Calculations on a freestanding (-111)-oriented monoclinic Hf0.5Zr0.5O2 (P21/c) thin film with a thickness of 6 cation layers (Hf and Zr in alternate planes, bare, doped with 1 Y for Hf and 1 interstitial H per 44 Å² cell, dopants in the second cation layer) with one-shot HSE06 on r²SCAN+rVV10 orbitals and geometries (remark: not checked against measurements; the k-mesh can miss a band edge) yield an ionisation potential of the dopant-side surface of 7.55 eV, an ionization energy at the surface far from the dopants of 7.48 eV, an electron affinity of the surface near the dopants of 2.45 eV, an EEA at the face opposite the dopant side of 2.38 eV and a calculated bandgap energy (counting any surface states) of 5.10 eV. Calculations on a freestanding (-111)-oriented monoclinic ZrO2 (P21/c) thin film with a thickness of 6 cation layers (bare, doped with 1 Nb for Zr and 1 N for O per 44 Å² cell, dopants in the middle layers) with one-shot HSE06 on r²SCAN+rVV10 orbitals and geometries (remark: not checked against measurements; the k-mesh can miss a band edge) yield an ionisation energy on the higher-vacuum-level side of 7.48 eV, a depth of the valence band maximum below the lower of the two surface vacuum levels of 7.42 eV, an EEA on the high-vacuum-level side of the film of 2.89 eV, an EA (lower-vacuum-level face) of 2.82 eV and a calculated bandgap energy (counting any surface states) of 4.59 eV.